DFT results

A surface Zr atom (bonded to 6 O, and to N of the adsorbate; 1.2 Å below the adsorbate-free surface's top heavy atom) beside the adsorbed product of the step O-Zr(C5H5)(NMe2)2* + O3 → O-Zr(C5H5)(NMe2)(NMeCH2-OOOH)* (earlier: ZrCp(NMe2)3 binds at O-H and loses NMe2 as HNMe2) on hydroxylated m-ZrO2(-111) slab with 4.5 bridge-bonded OH per nm² of surface (at a coverage of 0.75/nm²) was studied in r²SCAN on r²SCAN+rVV10 geometries (remark: the product may have lower forms), where its Bader charge on Zr in the ground state equals 2.65 e and its Q_Bader of Zr (final state, incl. core-hole charge) equals 2.67 e.